Computed values

CoPdPt$_{2}$(101) surface in P4/mmm; r²SCAN; E$_{vac}$ − E$_{F}$: 4.95 eV
Sn$_{3}$Ge$_{20}$ in Pm$\bar{3}$n; r2SCAN+rVV10; net magnetic moment μ: 0.00 Bohr magnetons per atom
SrTiO$_{3}$ in P6$_{3}$/mmc; r2SCAN+U+rVV10, with faces that a learned potential relaxed and DFT didn't; 5 nm particle formation energy from slabs optimized with a machine learning potential rather than DFT: -3.303 eV/atom
Sr3Ge2Sb4 in P21/c; r²SCAN; ΔE vs. competing phases: 30 meV/atom
LiPd$_{2}$ScSe$_{2}$ in I$\bar{4}$2d; HSE; calculated direct band gap: 0.25 eV; calculated E$_{g}$ (with SOC): 0.21 eV
Ni$_{3}$RhTe$_{8}$(10$\bar{1}$4) surface in R$\bar{3}$; r²SCAN; surface energy: 0.38 J/m^2
RbCu4P2 in R-3m; r²SCAN; volume: 17.2 Å³ per atom
SrGa4O7 in P63/m; a search for surface states (r2SCAN) (remark: may differ on a face or cut of like energy); calculated energy range of the band gap covered by surface states: 0.31 eV; calculated extent of occupied surface states into the band gap: 0.26 eV; calculated energy depth to which empty surface states extend into the bandgap: 0.06 eV